Simulation summary

When monoclinic ordered SnTe0.75Se0.25 (space group C2, monoclinic) is calculated with r2SCAN, the atomic volume is 32.0 Å^3/atom. We ran r²SCAN+rVV10 on Cs2KRbS2 (space group P-4m2) and found that its directional harmonic mean hole mass ⟨1/m_h*⟩⁻¹ is 2.272 m_e. We ran r2SCAN on monoclinic ordered Ta5Mo0.5W0.5 (space group C2/m, monoclinic) (+1.5% (001) biaxial strain) and found that its density of states within about 0.4 eV of the Fermi energy is 1.101 states/eV per atom, its strain energy is 6.534 meV/atom and its average of the two in-plane principal stresses (tension taken as positive) is 3.510 GPa. We ran optB86b-vdW on tetragonal HgRuZr2 (space group P4/mmm, tetragonal) and found that its density of states within about 0.2 eV of the Fermi energy is 0.729 states/eV per atom and its Fermi-surface average of v_F is 3.411 10⁵ m/s. We ran AM05 on HfAu4Ag (space group C2/m) (remark: doubtful: the cell's symmetry or starting geometry may have kept it from a lower structure) and found that its density of states within about 0.2 eV of the Fermi energy is 0.513 states/eV per atom. When orthorhombic Zn2Li2RbCsO4 (space group C222, orthorhombic) is calculated with r2SCAN (remark: doubtful), the directional harmonic mean hole mass ⟨1/m_h*⟩⁻¹ is 2.512 m_e. When Zn3C (space group R-3m) is calculated with r2SCAN, the resistivity–mean free path product in the basal plane is 8.326 10⁻¹⁶ Ω m² and the ρλ figure of merit for c-axis transport is 12.61 10⁻¹⁶ Ω m². We ran PBEsol on monoclinic BaSeO3 (space group P2_1/m, monoclinic) and found that its lowest zone-centre optic mode frequency (negative when imaginary) is 67.59 cm-1.